Computed values

Within DFT (LDA), beryllium and hafnium co-doped AlN, hexagonal BN-like polymorph with planarity enforced, 4.17% and 4.17% of cation sites respectively (stress-free, one quasi-random Al44Be2Hf2N48 cell) (remark: not checked against measurements) is found to have a relative energy (wurtzite phase = 0) of 163.5 meV per formula unit. a rearranged model of NH₂- and NH-bearing amorphous Si₃N₄ with Cl replacing NH₂ at an areal density of 3.4 nm⁻² (1.16 nm² cell) was studied in r²SCAN+rVV10 (remark: a rebuilt layer, which a real surface needn't reach; one patch of a glass that a learned potential made), where its number of cleaved back bonds in the supercell equals 1. Within HSE06 on r²SCAN+rVV10 geometries, a superlattice built from repeated rutile TiO₂/SiO₂ (100) bilayers (3 and 3 cation planes in turn, stress-free, space group P2/m) (remark: not checked against measurements) is found to have a computed bandgap energy of 3.10 eV. A C atom (in C5H7O2; bonded to 3 H and C; one of 2 alike) of reacted acetylacetone (enol) (split into C5H7O2 (on Ga) and H (on O)) on bare (010) β-Ga₂O₃ (coverage 0.73 per nm²) was studied in r²SCAN ΔSCF on r²SCAN+rVV10 geometries (remark: its lab check passed, but had no case like this; the surface is metastable, as it has a lower form; other products may be lower), where its C 1s binding energy (referenced to the vacuum level of the adsorbate-free surface, calibrated to one measured line) equals 291.08 eV. Within transition-state theory with Eckart tunneling on ωB97M-V//ωB97X-D3(BJ), the gas-phase abstraction Al(CH3CH(CH3)O)(CH3)2 + OH → Al(CH3CH(CH2)O)(CH3)2 + H2O (remark: in ωB97M-V at 300 °C it's limited by collisions, so only an upper bound; overstated, as the saddle lies below the reactants; the pair may be trapped as a complex) is found to have a log10(k_∞/cm³ molecule⁻¹ s⁻¹) at 100 °C of -9.2, a log10(k_∞/cm³ molecule⁻¹ s⁻¹) at 200 °C of -9.2, a log10(k_∞/cm³ molecule⁻¹ s⁻¹) at 300 °C of -9.2 and a log10(k_∞/cm³ molecule⁻¹ s⁻¹) at 400 °C of -9.4. dissociative splitting of B2(ads) to 2 B(ads) over Si-terminated TaSi₂ (10-12) was studied in rev-vdW-DF2 (remark: this method missed its lab check; the surface itself rearranges; a lower path, on which other bonds change too, may exist), where its activation energy from the adsorbed reactant equals 0.94 eV. Within B3LYP-D4/C-PCM with no outer waters, [Sr(NH₃)(H₂O)₈]²⁺(aq) (tricapped trigonal prismatic, singlet) is found to have a maximum harmonic vibrational wavenumber of 3851 1/cm. Hf(NO3)4 adsorbed on amorphous SiO2 with 4.1 OH per nm² (1.45 nm² cell, gas at 10 Pa) was studied in transition-state theory on rev-vdW-DF2//r²SCAN+rVV10 (remark: not checked against measurements; one patch of a glass that a learned potential made; the slab has a lower form), where its log10 θ_eq of the intact molecule at 250 °C, neglecting reactions equals -4.9. a single Ir adatom on the Ta(100) surface was studied in transition-state theory on RPBE with r²SCAN+rVV10's prefactor (remark: the same calculation in r2SCAN+rVV10 missed its lab check on barriers), where its jump rate per path along the easiest diffusion direction at 25 °C equals 6.3e-23 s⁻¹, its jump rate per path along the easiest diffusion direction at 100 °C equals 5.7e-16 s⁻¹, its jump rate per path along the easiest diffusion direction at 250 °C equals 4.8e-08 s⁻¹ and its jump rate per path along the easiest diffusion direction at 400 °C equals 0.0012 s⁻¹. the gas-phase reaction GeMeCl3 → GeMeCl2 + Cl was studied in a collision-limit estimate on r²SCAN-D4//PBE0-D3(BJ) (remark: not checked against measurements), where its log10 of the upper limit to the high-pressure-limit rate constant (s⁻¹) at 200 °C equals -24.8, its log10 of the upper limit to the high-pressure-limit rate constant (s⁻¹) at 300 °C equals -17.4 and its log10 of the upper limit to the high-pressure-limit rate constant (s⁻¹) at 400 °C equals -12.2. Within DD-PBE0 on HSE06 geometries, the complex formed by B on the Si site and a vacancy on the Si sublattice in zincblende Si₀.₅Ge₀.₅ [#216] (an ordered alloy, charge 0, spin 1/2, about Cs symmetry, nucleus: Si with 4 Ge at 2.39 to 2.44 Å, 5.91 Å from the atom with the most spin, mean of 2 alike) (remark: the isotropic part lacks core polarization) is found to have an A_iso(²⁹Si) of -14.1 MHz and an anisotropic part b of the silicon-29 hyperfine interaction (where A∥ = a + 2b) of -4.35 MHz. Within DFT-r2SCAN, interstitial N in molybdenum [#229] is found to have an Ω_rel (supercell size: 216 sites) of 8.1 Å^3, a distance from the point-defect atom to the closest molybdenum atom of 1.94 Å and a Q_Bader(N), defect atom of -1.55 e. the gas-phase dissociation SH(NMe2)⁻ (in loosely held pieces) → SH⁻ + NMe2 was studied in ωB97M-V//ωB97X-D3(BJ) (remark: not checked against measurements), where its D(0 K) equals 0.39 eV. Within HSE06 on r²SCAN geometries, an O atom (bonded to 3 In; 2.89 Å from the defect) at an O vacancy (charge 0; the missing O was bonded to 1 Ga and 2 Zn; nearest metals Ga at 1.6 Å, Zn at 1.7 Å, Zn at 1.8 Å, In at 3.0 Å and Ga at 3.4 Å) in amorphous In-Ga-Zn oxide (In:Ga:Zn = 5:1:3) (remark: such values missed their lab check; a learned potential made the glass) is found to have a ¹⁷O C_Q of 6.20 MHz. a substrate-free MoS₂ monolayer with sulfur vacancies on 1/16 of its top-face S sites and adsorbed WF₆ (coverage 0.72 per nm², intact) was studied in rev-vdW-DF2//r²SCAN+rVV10 (remark: not checked against measurements), where its electronic adsorption energy ΔE_ads, exothermic negative equals -0.27 eV. an isolated Ti⁰–Zr⁰ atom pair (lowest electronic state found) was studied in scalar-relativistic r²SCAN, where its highest occupied one-electron energy level at an internuclear separation of 2 Å equals -3.33 eV. aqueous Si–N cleavage in a silicon nitride cluster model (ring Si(OH)₂NH(SiH₂NH), site Si(OH)₂-NH, etching species OH⁻) (3 further explicit waters, etchant at 1 mol/L, associative path) was studied in ωB97M-V/C-PCM//B3LYP-D4 (remark: this method missed its lab check), where its free energy of the pre-reaction complex with respect to the isolated reactants at 25 °C equals -2.4 kJ mol⁻¹, its first transition-state free energy referenced to the reactants at infinite separation (silicon–oxygen bond formation, 25 °C) equals 38.8 kJ mol⁻¹, its free energy of the adduct intermediate relative to the isolated reactants at 25 °C equals -5.9 kJ mol⁻¹ and its Gibbs energy ΔG of the post-reactive complex relative to the reactants at infinite separation (25 °C) equals -107.0 kJ mol⁻¹. tetragonal (P42/nmc) Hf0.5Zr0.5O2 with Gd on 6.25% of the cation sites and compensating vacancies on 1.56% of the O sites (stress-free, one quasi-random Hf15Zr15Gd2O63 cell) was studied in r²SCAN+rVV10 (remark: not checked against measurements; the tetragonal cell is distorted, and is tetragonal only on average; the cell is held, and may deform if free; the atoms moved further after the cell was relaxed, which leaves some stress), where its mean electronic dielectric constant equals 4.87. Within HISS, an O vacancy in amorphous Ga-Zn oxide (Ga:Zn = 1:5) (150-atom sample no. 6) (remark: a learned potential made the glass; not checked against measurements; corrected for the glass's own relaxation) is found to have a (+2/0) charge transition level below the conduction band minimum, between the most stable site of each charge state of 0.20 eV. CHCHC on C/Rh(111) at an C precoverage of 4.0 atoms/nm² (1.01 nm² cell) was studied in rev-vdW-DF2 (remark: this method missed its lab check on clean surfaces; the layer rearranges into a higher form than its reference, and a lower one may exist), where its E_f (vs. CH₄(g), H₂(g)) equals 3.72 eV and its change in adsorbate binding energy from the clean surface (positive = weakened, negative = strengthened) equals 0.62 eV. Within DFT-r2SCAN, an O atom (bonded to 2 In and 2 Zn; 3.15 Å from the defect) at an O vacancy (charge 0; the missing O was bonded to 1 In and 3 Zn; nearest metals In at 1.3 Å, Zn at 1.7 Å, Zn at 2.4 Å, Zn at 2.6 Å and Zn at 3.5 Å) in a-InZnO (In:Zn = 1:2) (remark: such values missed their lab check; a learned potential made the glass) is found to have a ¹⁷O C_Q of 1.77 MHz and an asymmetry parameter η of the electric field gradient tensor of 0.56. an antiparallel bilayer of PtS2 with its upper layer shifted 1/6 of the cell's long diagonal from AbC CbA stacking (at +2% biaxial strain, sites lettered from the bottom, anions in capitals, AbC AcB is at 1/3) was studied in r²SCAN+rVV10 (remark: not checked against measurements), where its energy difference relative to the AbC AcB stacking configuration equals 75.19 meV per unit cell, its interlayer separation measured between the facing planes of atoms equals 3.389 Å and its out-of-plane potential difference (top minus bottom, in vacuum) equals 14.8 mV. an isolated As⁰–Br⁰ atom pair (lowest electronic state found, head-on collision, by centre-of-mass energy) was studied in scalar-relativistic r²SCAN (remark: not checked against measurements), where its minimum internuclear distance at a collision energy of 1 eV equals 1.788 Å, its minimum internuclear distance at a collision energy of 3 eV equals 1.713 Å, its minimum internuclear distance at a collision energy of 10 eV equals 1.557 Å, its minimum internuclear distance at a collision energy of 30 eV equals 1.347 Å, its minimum internuclear distance at a collision energy of 100 eV equals 1.070 Å and its minimum internuclear distance at a collision energy of 300 eV equals 0.824 Å. C on the O site in ordered Hf₀.₅Zr₀.₅O₂ [#65] (on the 4g site with 1 Hf + 2 Zr neighbours at a mean 2.10 Å) was studied in DFT-HSE06 (remark: a further charge may be stable), where its highest stable charge state equals 4 e and its lowest stable charge state equals -2 e.